formula  space group  functional  result
Ta$_{4}$W$_{3}$Mo$_{4}$  #12  r²SCAN  R at λ = 450 nm 57 %; R at λ = 550 nm 57 %; R at λ = 633 nm 60 %; R at λ = 650 nm 61 %
HfZrAuIn  P4mm  r²SCAN  unscreened Drude plasma energy 4.52 eV; lowest principal unscreened plasma frequency 3.59 eV; lowest plasmon energy 13.13 eV; quasi-static Q$_{LSPR}$ (−ε$_{1}$/ε$_{2}$) at 633 nm 0.19; solar energy absorption of an opaque layer 42 %; visible light transmittance of a 10 nm film 34 %